First-principles data

When interstitial Mo in galena (PbS) (Fm-3m) is calculated with r²SCAN+rVV10, the distance from the Mo atom to its nearest neighbour, S (charge +4) is 2.34 Å, the distance from the Mo atom to its nearest neighbour, S (charge +3) is 2.39 Å, the distance from the Mo atom to its nearest neighbour, S (charge +2) is 2.42 Å and the distance from the Mo atom to its nearest neighbour, S (charge +1) is 2.48 Å.
When a Mo interstitial in zinc-blende ZnS is calculated with HSE06 hybrid DFT, the distance from the Mo atom to its nearest neighbour, S (charge +3) is 2.58 Å, the distance from the Mo atom to its nearest neighbour, Zn (charge +2) is 2.56 Å, the distance from the Mo atom to its nearest neighbour, Zn (charge +1) is 2.53 Å and the distance from the Mo atom to its nearest neighbour, Zn (charge 0) is 2.52 Å.